Simulation summary

[r2SCAN] La4GaAl3 (No. 25): DOS at E_F = 0.59 per eV per atom
[r2SCAN] Ba4Rh2Ag5 (No. 10): DOS at E_F = 0.55 per eV per atom
[r2SCAN] Zr4AsP3 (R-3m): DOS at E_F = 0.43 per eV per atom
[r2SCAN] LaNb2N4 (No. 63): DOS at E_F = 0.19 per eV per atom